First-principles data

Within r²SCAN ΔSCF on HSE06 geometries, an In atom (bonded to 5 O at 2.08 to 2.17 Å; 5.2 Å from the defect's centre; 1.2 Å into the amorphous InGaZnO4 from the interface) at an O vacancy with added H (charge +3; 2.4 Å into the amorphous InGaZnO4 from the interface) in a stack of a-SiO2/a-InGaZnO4 stack (model 2) (remark: atoms' shifts narrowly missed their lab check; one small model of the interface; includes a wider rearrangement of the stack; an unsure alignment; atoms move off their sites; the passivant doesn't stay bonded at the defect) is found to have an In 3d core-level shift with respect to the mean binding energy in the interior of a-InGaZnO4 without the defect of 0.49 eV.

the reaction Ru(dmbd)(CO)3* → Ru(CO)3* + dmbd* on Ru(10-15) precovered with 5.9 O per nm² (1.69 nm² cell, dmbd: 2,3-dimethylbutadiene) was studied in harmonic transition-state theory on rev-vdW-DF2 (remark: this method missed its lab check on clean surfaces' barriers; the layer rearranges into a higher form than its reference, and a lower one may exist; the search may have missed a lower arrangement of the layer; a lower path, on which other bonds change too, may exist; DFT didn't follow the whole path; may be too fast, as any rise to the separated fragments isn't counted), where its log10(kf/s⁻¹) at 200 °C equals 2.8, its log10(kf/s⁻¹) at 300 °C equals 4.9, its log10(kf/s⁻¹) at 400 °C equals 6.4 and its decadic logarithm of the reactive sticking coefficient at 300 °C in the absence of blocking by the layer equals 0.0.

Within LDA on r²SCAN+rVV10 geometries, a shorted capacitor of tetragonal (P42/nmc) ZrO2 (100) between O-ended IrO2(100) electrodes (8 cation planes thick, clamped to the polar phase's lattice, pseudocubic indices, fourfold axis in the plane along the polar phase's long axis, rutile IrO2 strained to fit the film, single domain) (remark: the same calculation in HSE06 missed its lab check) is found to have an electron barrier height averaged over both interfaces of 1.98 eV and a (Φp,top + Φp,bottom)/2 of 1.94 eV.

Within PBEsol on rescaled r²SCAN geometries, the substitutional-interstitial Si-H pair (Si on the Al site) in cubic Al in Fm-3m, #225 (supercell of 108 sites, pair distance 4.36 Å, 1 shared host neighbour, H with 4 neighbouring Al) (remark: not checked against measurements) is found to have an E_bind (> 0 attractive, < 0 repulsive) of 0.006 eV.

TaCl adsorbed on Si-terminated TaSi2(10-12) precovered with 5.2 Cl per nm² (1.53 nm² cell) was studied in rev-vdW-DF2 (remark: the layer rearranges into a higher form than its reference, and a lower one may exist), where its total net Bader charge summed over the adsorbate atoms equals 0.57 e, its change in surface work function after adsorption equals 0.29 eV and its highest-frequency harmonic mode of the adsorbate equals 365 1/cm.

Within binary-encounter-Bethe (BEB) theory on G0W0 levels//ωB97X-D3(BJ), gaseous ZnH(SMe) (name: hydrido(methanethiolato)zinc) (remark: not checked against measurements) is found to have a total electron-impact ionization cross section Q_ion(70 eV) of 10.8 Å², a total electron-impact ionization cross section Q_ion(100 eV) of 10.4 Å², a total electron-impact ionization cross section Q_ion(200 eV) of 8.35 Å², a total electron-impact ionization cross section Q_ion(500 eV) of 5.15 Å² and a total electron-impact ionization cross section Q_ion(1000 eV) of 3.23 Å².

Within r2SCAN, an O atom (bonded to 2 Ga and 1 Zn; 3.28 Å from the defect) at an O vacancy (charge 0; the missing O was bonded to 2 In and 1 Ga; nearest metals Ga at 1.5 Å, In at 1.7 Å, In at 2.5 Å, Ga at 2.8 Å and Zn at 3.1 Å) in a-In–Ga–Zn–O with cation ratio In:Ga:Zn = 2:3:1 (remark: such values missed their lab check; a learned potential made the glass) is found to have a ¹⁷O quadrupole coupling constant (C_Q) of 5.63 MHz and a quadrupole asymmetry parameter η of 0.33.

Within r²SCAN+rVV10, Pca2₁ Hf0.5Zr0.5O2 with Al on 6.25% and Ta on 6.25% of the cation sites (0% biaxially strained (001) film, disorder represented by a single Hf14Zr14Al2Ta2O64 SQS, concerted polarization flip via Pbcm as the oxygens pass between cations from one side of their plane to the other) is found to have a mean anion displacement between the two polarization states, relative to the cations of 0.756 angstrom and a path-averaged dynamical charge of the anion of -2.03 e.

a slab of hexagonal wurtzite Ga0.67Sc0.33N(0001) in contact on both sides with the Zr-terminated surface of short-circuited ZrB2(0001) electrodes (8 cation monolayers (ML), ordered zigzag-chain arrangement of the rarer cation, AlB2-type ZrB2 lattice-matched to the film by strain, one domain) was studied in r²SCAN+rVV10 (remark: not checked against measurements; an interface reacted; carriers spilled into the film in r2SCAN+rVV10, so barriers and fields reflect a pinned band edge, not the interface), where its bulk-normalized out-of-plane polarization at the film's midplane equals 106 %.

Mo((CH3)3CN)2(N(CH3)2)2* dissociating to Mo((CH3)3CN)2(CH3NCH2)(N(CH3)2)* + H* on Mo(110) with θ(Al) = 14.3 nm⁻² (supercell area of 1.75 nm²) was studied in RPBE//rev-vdW-DF2, where its transition-state level on the energy profile, with the gas-phase reactant as zero equals 2.31 eV and its change in apparent activation energy relative to the clean surface, both measured from the gas phase equals 2.26 eV.

Within PBEsol on HSE06 geometries, Ge_C–C_i in diamond (C) (charge state -1, total spin 1/2, point group approx. Cs) is found to have a spin population summed over all C atoms of 1.00 electrons and a spin population summed over all Ge atoms of 0.00 electrons.

Within r²SCAN+rVV10, the reaction N-H* + WF6 → N-WF5* + HF (first ligand exchange) on β-Si3N4(10-10) surface with 4.5 NH2/nm² and 4.5 NH/nm² (cell area 1.32 nm²) (remark: includes a rearrangement of the surface; other bonds change too) is found to have a ZPE contribution to the adsorption energy of the intact reactant of 0.06 eV.

interstitial F at the coincidence interface of Si-terminated CoSi2(111) with Ru(0001) (most stable interstitial site that displaces no host atom, one solute atom per 0.86 nm², matched at 7:13 surface cells, rotated by 5.2°, Ru strained by 2% and 2%) was studied in r2SCAN (remark: not checked against measurements; an idealized interface, with no sites tried inside the Ru), where its segregation energy from its most stable form, which pushes one Co off its site into an interstice, in bulk CoSi2 (negative if bound) equals 0.05 eV.

gaseous TiCl3(dmp) (name: trichloro(3-dimethylaminopropyl)titanium) was studied in G0W0@ωB97X-D3(BJ)//ωB97X-D3(BJ) (remark: not checked against measurements), where its electron binding energy of occupied level 7, numbered downward from the highest with degenerate levels taken together equals 11.9 eV, its electron binding energy of occupied level 8, numbered downward from the highest with degenerate levels taken together equals 12.3 eV, its electron binding energy of occupied level 9, numbered downward from the highest with degenerate levels taken together equals 12.7 eV, its electron binding energy of occupied level 10, numbered downward from the highest with degenerate levels taken together equals 13.1 eV, its electron binding energy of occupied level 11, numbered downward from the highest with degenerate levels taken together equals 13.4 eV and its electron binding energy of occupied level 12, numbered downward from the highest with degenerate levels taken together equals 14.0 eV.

Within r2SCAN, an O atom (bonded to 1 In and 3 Zn; 3.56 Å from the defect) at interstitial H (charge -1; as H on metal; nearest metals Zn at 1.7 Å, In at 1.9 Å, Zn at 2.8 Å, Zn at 3.0 Å and Zn at 3.4 Å) in amorphous ternary oxide containing indium and zinc in a mole ratio of 2 to 1 (remark: such values missed their lab check; a learned potential made the glass; usually not the lowest form at this charge; includes a lasting rearrangement of the glass) is found to have a ¹⁷O quadrupole coupling constant (C_Q) of 3.25 MHz and a quadrupole asymmetry parameter η of 0.15.

Within r2SCAN, an O atom (bonded to 3 In and 1 Ga at 1.89 to 2.40 Å) in amorphous In-Ga-Zn oxide (In:Ga:Zn = 4:1:1) (defect-free, quenched sample 6) (remark: such values missed their lab check; a learned potential made the glass) is found to have a ¹⁷O quadrupole coupling constant (C_Q) of -5.51 MHz and a quadrupole asymmetry parameter η of 0.58.